DFT results

[r²SCAN+rVV10] pristine rhodium (111) substrate, C atom (bonded to 3 H and O) of intact adsorbed SiMe3(OMe), adsorption density 1.01 nm⁻²: length of the shortest carbon–hydrogen bond = 1.09 Å, largest bonded C–H distance = 1.10 Å, bond length d(C-O) = 1.43 Å, height relative to the topmost heavy atom of the surface before adsorption = 2.8 Å
[a collision-limit estimate on r²SCAN-D4//PBE0-D3(BJ)] gas-phase reaction W(CO)5(CNMe) → W(CO)5 + CNMe, CNMe: methyl isocyanide (remark: not checked against measurements): maximum possible log10 k∞ at 200 °C, k∞ in s⁻¹ = -5.5, maximum possible log10 k∞ at 300 °C, k∞ in s⁻¹ = -1.3, maximum possible log10 k∞ at 400 °C, k∞ in s⁻¹ = 1.6
[binary-encounter-Bethe (BEB) theory on Hartree-Fock orbitals with an ωB97M-V threshold] gaseous Nb(SiH3)Cl4, name: tetrachloro(silyl)niobium (remark: not checked against measurements; Hartree-Fock's electronic state may differ from DFT's): electron-impact ionisation rate coefficient for Maxwellian electrons at kT = 2 eV = 3.4e-16 m³/s, electron-impact ionisation rate coefficient for Maxwellian electrons at kT = 3 eV = 3.3e-15 m³/s, electron-impact ionisation rate coefficient for Maxwellian electrons at kT = 5 eV = 2.4e-14 m³/s, electron-impact ionisation rate coefficient for Maxwellian electrons at kT = 10 eV = 1.3e-13 m³/s
[PBEsol on HSE06 geometries] SiO2 on the polar faces of 4H-SiC (model 4), C dangling bond (backed by three C, a C on a Si site of the top layer) with added Cl (charge 0; at the interface at the Si face (0001) of 4H-SiC; nearest its centre are Cl at 0.9 Å, C at 0.9 Å and C at 2.0 Å) in a stack (remark: atoms' shifts narrowly missed their lab check; one small model of the interface): defect-induced initial-state O 1s binding-energy shift averaged over 2 atoms 3.2 Å from the defect center = -0.06 eV, initial-state O 1s binding energy shift due to the defect, for a single atom 3.6 Å from the defect centre = -0.04 eV, defect-induced Si 2p XPS binding energy shift in the initial-state approximation, averaged over the 2 atoms forming the lower-valued of 2 sets located 3.7 Å from the center of the defect = 0.03 eV, initial-state ΔBE(Si 2p) due to the defect (single atom, higher ΔBE of 2 site types 3.7 Å from defect center) = 0.09 eV, initial-state O 1s binding energy shift due to the defect, for a single atom 3.7 Å from the defect centre = -0.01 eV, initial-state C 1s binding energy shift due to the defect, for a single atom 3.9 Å from the defect centre = 0.05 eV
[ωB97X-D3(BJ)] gaseous InMe2(OiPr)⁻, doublet, anion of: isopropoxodimethylindium: Hirshfeld charge on In = 0.19 e, least positive Hirshfeld (stockholder) charge on one coordinated methyl group = -0.34 e, q_max (Hirshfeld, single CH3 ligand) = -0.33 e, Hirshfeld (stockholder) charge of the isopropoxy moiety = -0.52 e, unpaired spin population on indium from Hirshfeld analysis = 0.71, Hirshfeld spin population on each methyl ligand = 0.11
[DFT-r2SCAN] TaN(001)/monoclinic HfO₂(001)/TaN(001), Hf atom (bonded to 6 O at 2.02 to 2.32 Å; 5.4 Å into the monoclinic HfO2(001) from the electrode's outer plane) in a stack (remark: one small model of the interface; the stack has a lower, rebuilt form): Bader charge on Hf in the ground state = 2.71 e
[PBE0-D3(BJ)//ωB97X-D3(BJ)] the gas-phase reaction Si(CH3)3(N(CH3)2) + Si(OH)3(Si(OH)3) → Si(CH3)3(Si(OH)3) + Si(OH)3(N(CH3)2), second reactant: a molecular model of an oxygen vacancy, which is an Si-Si bond; surface modeled: silica (remark: not checked against measurements; part of the path wasn't followed, so the barrier may be higher): activation enthalpy at 298 K relative to the separated reactants on the singlet surface = 101.4 kJ/mol
[TASK on r²SCAN geometries] AlN (P6₃mc), I1 stacking fault on (0001), ε∥ = +2% (biaxial, in-plane, tension positive), repeat distance 52 Å (remark: not checked against measurements): calculated decrease in band gap = 0.108 eV, valence band edge shift with respect to the perfect crystal = 0.032 eV, E_CBM − E_CBM(perfect crystal) = -0.076 eV
[PBEsol on r²SCAN+rVV10 geometries] rutile TiO₂ supercell (8 formula units) with 1 La substituting for Ti and 1 Cl for O, Imm2 symmetry, lowest in energy of the configurations tested, relaxed at zero stress, axes as in ideal rutile (a ≤ b) (remark: not checked against measurements): mean Ti Born charge Z* parallel to a = 5.30 e, mean titanium dynamical effective charge along the b axis = 5.30 e, mean Born effective charge Z*cc of Ti = 6.09 e, mean La Born charge Z* parallel to a = 4.43 e, mean lanthanum dynamical effective charge along the b axis = 4.43 e, mean Born effective charge Z*cc of La = 5.73 e
[r²SCAN+rVV10] CoCp(CO)2 adsorbed on a free sheet of graphene, molecularly adsorbed at 0.77 per nm²: closest-contact distance between adsorbate H and surface C atoms not bonded to each other = 2.81 Å, largest change in cobalt-carbon bond length on adsorption = 0.030 Å, largest Δd(C-C) on adsorption = 0.016 Å
[DFT-HSE06] ordered In₀.₇₅Al₀.₂₅As (P4̄3m), Ti interstitial defect (Tiᵢ), ordered alloy (remark: a lower state may be missing; this method missed its lab check on levels): luminescence band width at 300 K for capture of an electron by the defect with charge +3 = 0.21 eV
[ωB97M-V//PBE0-D3(BJ)] gas-phase reaction SiCl2(py) → SiCl2 + pyridine, py: pyridine (remark: not checked against measurements): BDE_298 = 99.0 kJ/mol, G(products) − G(reactants) at 298 K and 1 bar = 50 kJ/mol, G(products) − G(reactants) at 500 K and 1 bar = 16 kJ/mol, G(products) − G(reactants) at 700 K and 1 bar = -18 kJ/mol